First-principles data

| Formula | Space group | Case | Functional | Remark | Net magnetic moment [μB/atom] |
|---|---|---|---|---|---|
| NbCr2Si | Ama2 | on the lattice of Ta2NbSi | GGA-PBEsol | doubtful | 0.1 |
| Co7Ge | #225 | - | HSE | - | 1.5 |
| NiAgC4N4 | #63 | - | r2SCAN+D3(BJ) | - | 0.1 |
| ZrIrCoAl | #216 | - | PBEsol+SOC | - | 0.2 |
| MgCrO2 | #123 | - | DFT-LDA | not the ground state | 0.9 |
| Tm2In | #194 | - | GGA-PBEsol | - | 0.9 |
| NaCeS2 | #166 | - | r²SCAN | - | 0.2 |
| CoNbVO6 | #1 | - | vdW-DF-C09 | - | 0.3 |
| FeIr2Rh2 | #8 | - | HISS | not the ground state | 0.9 |
| Co2NiAl | #123 | pressurized to 12 GPa | DFT-LDA | - | 0.5 |
| FePt2Ni | #123 | - | SCAN | - | 1.3 |
| Ca2EuZn2Ga | #139 | - | GGA-PBEsol | - | 1.2 |